Formula & Symmetry & System & Method & Remark & Result \\
\hline
monoclinic 1T'-WTe2 & - & two-dimensional (2D) nanosheet, 3-layer-thick film & r2SCAN+rVV10 & - & density of states N(E) averaged over approximately E_F ± 0.2 eV 0.153 states/eV per atom \\
PdNi2Sn4 & C2/m & (110) face, 3.9 Å thick film & r2SCAN meta-GGA & doubtful & density of states N(E) averaged over approximately E_F ± 0.2 eV 0.602 states/eV per atom \\
SrCaAg & C2/m & (110) surface, 8.1 Å film & HSE06 hybrid DFT & - & density of states N(E) averaged over approximately E_F ± 0.2 eV 0.616 states/eV per atom \\
Nb2Ru3In & P4/mmm & (110) face, 9.0 Å thick film & r2SCAN meta-GGA & - & density of states N(E) averaged over approximately E_F ± 0.2 eV 0.506 states/eV per atom \\
Ca2N & - & thin (11-20)-oriented layer, thickness of about 7 Å, with substitution of the outermost Ca by Ba & r2SCAN meta-GGA & - & density of states N(E) averaged over approximately E_F ± 0.2 eV 0.404 states/eV per atom \\
Ag5In2Sn2 & P-1 & - & PBEsol+D3+SOC & - & density of states N(E) averaged over approximately E_F ± 0.2 eV 0.273 states/eV per atom \\
FePd2Ni6 & C2/m & (010) face, 3.6 Å thick film & GGA-PBEsol & - & density of states N(E) averaged over approximately E_F ± 0.2 eV 1.496 states/eV per atom; spin polarization near the Fermi level -74.10 %; maximum local spin moment 3.097 Bohr magnetons \\
PtPd3Ag2 & - & thin (001)-oriented layer, film thickness ~8 Å, plane indexed on the ordered lattice, Cu replacing the outermost Ag atoms & HSE06 hybrid DFT & - & density of states N(E) averaged over approximately E_F ± 0.2 eV 0.622 states/eV per atom \\